Computed values

A neutral Al-on-As antisite (site 3 of 6) in InGa4AlAs6 (P3m1) (36-atom cell) was studied in DFT-PBEsol, where its cell spin magnetic moment equals 0.091 Bohr magnetons and its maximum site-projected spin moment equals 0.007 Bohr magnetons.
Within DFT (LDA), fluorine incorporated on the oxygen sublattice (next to 2 Si) in TiSi2O6 (C222) (4.17% F) is found to have a cell spin magnetic moment of 1 Bohr magnetons and a maximum site-projected spin moment of 0.256 Bohr magnetons.